Formula, Space group, Case, Functional, Remark, Result
Σ9 (221)[1-10] symmetric tilt grain boundary in bcc W, -, -, RPBE, not checked against measurements, work of separation 4.28 J/m^2
"aqueous cleavage of the Ga-O bond of Ga(OH)2(H2O)-OZn(OH)(H2O)2 (a cluster model of an oxide of In, Ga, Zn or Sn, such as IGZO or ITO) by acid hydrolysis with H3O⁺", -, "hydrolysis reaction, 3 additional explicit waters, etchant concentration 1 mol/L", B3LYP-D4/C-PCM, "this method missed its lab check; the metal has fewer neighbors than in many solids, so may react far more easily than its film; the metal may hold too few waters; ωB97M-V's barriers on metals are below measured ones; forms with a further bridge, which can be much lower, were left out", Gibbs energy change at 25 °C on going from the structure at the foot of the ωB97M-V barrier to the one at its top 67.3 kJ/mol
Si-N bond-breaking reaction in wet etching of silicon nitride by aqueous HF plus H3O⁺ (cluster model Si(OH)2F-NHSiH3), -, "associative reaction path, 1 M etchant as a preformed complex, 3 added explicit waters", ωB97M-V/SMD//B3LYP-D4, this method missed its lab check; the change with temperature is unreliable; ωB97M-V's Si-N barriers are far below those from measured etch rates, "effective activation Gibbs energy at 80 °C (maximum rise above the lowest preceding minimum, reactants included) 48.1 kJ/mol; log10 of the Eyring rate constant per bond (s⁻¹) at 80 °C and 1 M preassociated etchant 5.8"
dimerized Si(100) (2×1) with one Si-H bond on every dimer atom vs. a-SiO2 with [OH] = 4.1 nm⁻², -, "initial uptake of Mo(C6H6)2 with no inhibitor, at 10 Pa precursor", transition-state theory on rev-vdW-DF2//r2SCAN+rVV10 (no better than guessing on published processes), "this method missed its lab check on sticking probabilities; first steps on ideal surfaces, not a film's selectivity; one patch of a glass that a learned potential made; the limits are for a further step that takes 1 s or no time; the slab has a lower form; this approach missed its lab check on selectivity; uptake on H-terminated Si is rough; uptake on SiO2 may be too low", lower limit on log10 of the uptake rate on H-terminated Si normalized to that on SiO2 at 150 °C -11.5; lower limit on log10 of the uptake rate on H-terminated Si normalized to that on SiO2 at 250 °C -9.0; lower limit on log10 of the uptake rate on H-terminated Si normalized to that on SiO2 at 350 °C -7.4; upper bound on log10 of the ratio of the uptake rate on H-terminated Si to that on SiO2 at 150 °C -8.0; upper bound on log10 of the ratio of the uptake rate on H-terminated Si to that on SiO2 at 250 °C -3.7; upper bound on log10 of the ratio of the uptake rate on H-terminated Si to that on SiO2 at 350 °C -0.7
amorphous Al2O3 surface with an OH density of 7.2 nm⁻², -, "Mo(CO)6 adsorbed on a full inhibitor layer of HCOOH (bound by HCOOH + OH* → CHO2* + H2O; 4.5 per nm²), less one molecule per cell,, simulation cell cross-section 1.11 nm²", transition-state theory on rev-vdW-DF2//r2SCAN+rVV10, not checked against measurements; one patch of a glass that a learned potential made; the slab has a lower form; with estimated vibrations, activation energy for molecular desorption from the Arrhenius equation at 250 °C 0.37 eV; log10(k_des/s⁻¹) for molecular desorption at 150 °C 12.0; log10(k_des/s⁻¹) for molecular desorption at 250 °C 12.8
copper dialuminide, I4/mcm, "substitutional Cr impurity at the Cu site, rich conditions defined by equilibrium with the elemental solids or by vacancy formation energies falling to zero, other intermetallic or compound phases disregarded", optB86b-vdW on r2SCAN geometries, not checked against measurements, "E_sol(Cr), Cu-rich, μ_Cr = E_bulk(Cr) 1.03 eV; E_sol(Cr), Al-rich, μ_Cr = E_bulk(Cr) 0.55 eV"
low-density non-crystalline InGaZnO4 (mass density 5.24 g/cm³), -, "O atom (bonded to 1 In and 2 Ga; 3.92 Å from the defect) at interstitial H (charge +1; as a hydroxyl; nearest metals Ga at 2.4 Å, Ga at 2.5 Å, Zn at 2.9 Å, Zn at 3.1 Å and Ga at 3.2 Å)", DFT-r2SCAN, "not checked against measurements; a learned potential made the glass; without the cell's charged background, about 0.2 eV higher per unit of positive charge; with the core hole its sign may differ", "O 1s binding energy shift in the initial-state approximation, relative to the O mean in the pristine film 0.12 eV; O 1s binding energy shift without final-state effects, relative to the same atom in the absence of the defect 0.17 eV"
amorphous In-Ga oxide (In:Ga = 1:5), -, "Ga atom (neighbours O at 1.84, 1.89, 1.91 and 1.93 Å; nearest metal Ga at 3.13 Å; 4.45 Å from the defect) at an O vacancy (charge +1; the missing O was bonded to 2 In and 2 Ga; nearest metals Ga at 2.1 Å, In at 2.2 Å, In at 2.2 Å, Ga at 2.6 Å and Ga at 3.1 Å)", HSE06 on r2SCAN geometries, not checked against measurements; a learned potential made the glass; this method's Ga and In couplings were 30 to 70% too small in two measured radicals; the isotropic part lacks core polarization; this form is never the stable one in HSE06, ⁶⁹Ga isotropic hyperfine coupling constant 117 MHz; principal value of A(⁶⁹Ga) with the smallest magnitude 113 MHz; ⁶⁹Ga hyperfine tensor eigenvalue of second-largest magnitude 114 MHz; ⁶⁹Ga hyperfine coupling A_zz (largest-magnitude principal value) 124 MHz
otherwise H-covered Si(001)-2×1, -, "reaction SiCl4(g) → SiCl3* + Cl* (dissociative adsorption) at the two atoms of one dimer (bare Si and bare Si), 2.36 nm² cell", transition-state theory on HSE06-D3(BJ)//r2SCAN+rVV10, r2SCAN+rVV10 missed its lab check on barriers, "log10 r (r in s⁻¹ per free site), from the gas phase at 1 Torr and 400 °C 2.8; log10 r (r in s⁻¹ per free site), from the gas phase at 1 Torr and 600 °C 2.6; log10 r (r in s⁻¹ per free site), from the gas phase at 1 Torr and 800 °C 2.5; log10 r (r in s⁻¹ per free site), from the gas phase at 1 Torr and 1000 °C 2.5; log10[k(400 °C)/s⁻¹], starting from the adsorbed state 9.8; log10[k(600 °C)/s⁻¹], starting from the adsorbed state 10.3"
"bare Ru(0001) versus AlN(0001), with NH2 on three in four of the top Al atoms and NH3 on the rest", -, "initial uptake of bis(ethylcyclopentadienyl)ruthenium after the inhibitor bis(dimethylamino)dimethylsilane (100 Pa; a full layer wherever it stays), precursor at 10 Pa", transition-state theory on optB88-vdW//r2SCAN+rVV10 (no better than guessing on published processes), "r2SCAN+rVV10 missed its lab check on sticking probabilities; first steps on ideal surfaces, not a film's selectivity; this approach missed its lab check on selectivity; uptake on AlN may be too low; uptake on Ru(0001) is rough", orders of magnitude by which uptake on Ru(0001) is faster than on AlN at 150 °C 28.3; orders of magnitude by which uptake on Ru(0001) is faster than on AlN at 250 °C 22.7; orders of magnitude by which uptake on Ru(0001) is faster than on AlN at 350 °C 18.9
Rh(211) with adsorbed SiH3OC(CF3)(CHC(CF3)(O)), -, -, rev-vdW-DF2, "this method missed its lab check; some starts fell apart, so it may be short-lived", "adsorption energy E_ads (negative = bound) -2.41 eV; formation energy with gas-phase H2O, CH4, SiH4, HF and H2 molecules as reference 7.11 eV"
pristine NiAl (110) facet, -, "Cl atom (bonded to In, and to Al of the surface; one of 2 alike) of intact adsorbed InCl3, adsorbed at a surface density of 1.08 × 10¹⁴ per cm²", r2SCAN ΔSCF on r2SCAN+rVV10 geometries, "its lab check passed, but had no case like this", "Cl 2p3/2 core-level binding energy (CLBE, Fermi-level reference, aligned to one measured peak) 198.29 eV"
gas-phase dissociation AcOtBu⁺ → OtBu + CH3CO⁺, -, parent molecule: tert-butyl acetate, ωB97M-V//ωB97X-D3(BJ), not checked against measurements, ΔE_diss(0 K) 1.59 eV
adsorbed SiHF3 on Si-terminated C54-TiSi2(111), -, -, detailed balance with unit sticking on rev-vdW-DF2, "this method missed its lab check on binding energies; a pose with a barely broken bond is lower; some starts fell apart, so it may be short-lived", log10(k_d/s⁻¹) for desorption at 200 °C 13.6; log10(k_d/s⁻¹) for desorption at 300 °C 13.7; log10(k_d/s⁻¹) for desorption at 400 °C 13.8
Br2 adsorbed on β-Si3N4(0001) with 6.0 NH2 and 6.0 NH per nm², -, "coverage 0.67 per nm², intact", HSE06-D3//r2SCAN+rVV10, not checked against measurements, adsorption energy (negative if bound) -0.84 eV
gas-phase reaction Nb(SiH3)Cl4⁻ → NbCl4⁻ + SiH3, -, -, ωB97M-V//ωB97X-D3(BJ), not checked against measurements, ΔE_diss(0 K) 1.62 eV